Calculated properties

Fe5PtNi4 [Pmmm] was studied in EAM (force field), where its mean atomic volume equals 11.5 Å^3/atom.
Within BLYP, Mn substituting for Pb in antiperovskite Ca3PbO [Pm-3m] (1 in 8) (remark: doubtful: the moment doesn't fit the electron count, so bands are partly filled on this k-mesh) is found to have a net spin magnetization integrated over the cell of 4.023 Bohr magnetons and a largest local spin magnetic moment μ_spin of 4.309 Bohr magnetons.
Within DFT-r2SCAN, N replacing C (NC) (next to 1 Nb and 3 Si) in trigonal C3NbSi2 [P3m1, no. 156] (1 out of 12) is found to have a lattice parameter a of 3.138 Å, a lattice constant c of 8.120 Å, a mean distance between the dopant and its 4 nearest neighbours of 1.984 Å and a volume change per atom of -0.873 %.
Within DFT-r2SCAN, the (11-20) surface of α-AlLiO2 (thickness t = 8.5 Å) is found to have a calculated E_gap of 4.19 eV.